Calculated properties

[r²SCAN shifted to the HSE06 gap] monoclinic strontium uranium scandium phosphide Sr3USc2P6 (space group C2/m, monoclinic): n∞ = 3.39, electronic part of the relative permittivity (εel) = 11.5, real part of the complex refractive index at 589 nm = 3.98, birefringence in the long-wavelength limit = 0.315, Δn at 589 nm = 0.542, direct absorption onset at α = 1 μm⁻¹ = 1.46 eV